First-principles data

Within r²SCAN, an O atom (bonded to 3 In and 1 Ga; 2.43 Å from the defect) at an O vacancy (charge 0; the missing O was bonded to 3 In and 1 Ga; nearest metals In at 1.5 Å, Ga at 1.8 Å, In at 2.6 Å, In at 2.7 Å and Ga at 3.2 Å) in low-density non-crystalline InGaZnO4 (mass density 5.53 g/cm³) (remark: such values missed their lab check; a learned potential made the glass; includes a lasting rearrangement of the glass) is found to have a quadrupole coupling C_Q of ¹⁷O of 2.36 MHz and a field-gradient asymmetry η of 0.20.